DFT results

1. monoclinic CaMg2Hg3O6 (C2/m, monoclinic): GGA-PBEsol average distance d_avg from Mg to the 6 nearest atoms 2.126 Å, average distance d_avg from Ca to the 6 nearest atoms 2.325 Å
2. orthorhombic CaMgFe6O10 (Amm2, orthorhombic): r²SCAN average distance d_avg from Mg to the 6 nearest atoms 2.190 Å
3. monoclinic SrMg5O6 (C2/m, monoclinic): HSE06 average distance d_avg from Mg to the 6 nearest atoms 2.174 Å
4. monoclinic CaMgO4 (P21/c, monoclinic): HSE06 average distance d_avg from Mg to the 6 nearest atoms 2.115 Å, average distance d_avg from Ca to the 6 nearest atoms 2.340 Å